When Hf2ZrTi3N6 (space group C2/m) is calculated with r2SCAN, the shortest distance from N to its first shell of neighbours is 2.147 Å and the longest distance from N to its first shell of neighbours is 2.256 Å.